First-principles data

HfGeSi (space group Cmcm); r2SCAN; permittivity at 633 nm (ε1) 10; permittivity at 633 nm (ε2) 23
Cs4AuH2Cl (space group P2/m, no. 10); HSE06; theoretical band gap 2.89 eV